Computed values

Formula	Space group	Method	Formation energy per atom [eV per atom]
Sr-Au-Zn-Sn compound SrAuZn₂Sn	Imm2	DFT (PBEsol)	-0.44